Computed values

Zr on Al's site in wurtzite AlN (P63mc) (net spin 1 μB at charge 0 and 2 μB at charge -1) was studied in HSE, where its mass-weighted structural difference ΔQ = (Σ m_i ΔR_i²)^½ between charge states 0 and -1 equals 1.63 amu^½ Å and its maximum ionic displacement between the 0 and -1 charge states equals 0.14 angstrom.
Within r2SCAN ΔSCF on r2SCAN+rVV10 geometries, an F atom (in CF; bonded to C) of reacted CF2 (split into CF (on Ga and O) and F (on Ga and Zn)) on clean amorphous InGaZnO4 (coverage = 0.86/nm2) (remark: not checked against measurements; one small patch, and a learned potential made the glass; other products may be lower) is found to have an initial-state contribution to the F 1s core-level shift relative to F bonded to C in gas-phase CF2 of 0.43 eV.
wurtzite Al0.67Sc0.33N alloyed with B at 2.08% of the cation sites (zero external stress, single Al31Sc16BN48 SQS cell, lowest-lying free (unconstrained) switching path found, 48-f.u. cell) was studied in HSE06 on r2SCAN+rVV10 geometries (remark: not checked against measurements), where its ferroelectric switching barrier equals 51.5 meV per formula unit.
Zn migration by the interstitial mechanism in zinc-blende SiGe (F-43m) (an ordered alloy, path: the lowest for long-range travel, charge +2) was studied in r²SCAN (remark: a rival form or path lies close; not checked against measurements), where its energy barrier to migration with the cell volume changed hydrostatically by -1.5% equals 0.348 eV, its energy barrier to migration with the cell volume changed hydrostatically by +1.5% equals 0.291 eV, its migration energy at -2% biaxial strain in the (001) plane for the most favorable orientation equals 0.376 eV, its migration energy at +2% biaxial strain in the (001) plane for the most favorable orientation equals 0.277 eV, its activation energy for migration in the most favorable orientation, uniaxially stressed along [110] to -1% strain equals 0.326 eV and its activation energy for migration in the most favorable orientation, uniaxially stressed along [110] to +1% strain equals 0.303 eV.